{"compound": "hydrogen at the Σ9 (114)[1-10] symmetric tilt grain boundary in fcc rhodium", "system": "A = 1.23 nm² per solute", "method": "DFT-r2SCAN", "remark": "not checked against measurements; the host has moments that may be an artifact; the fracture surfaces are metastable", "free surface segregation energy of an interstitial solute relative to bulk Rh, solute left in place on cleaving (< 0 when bound) [eV]": -0.91}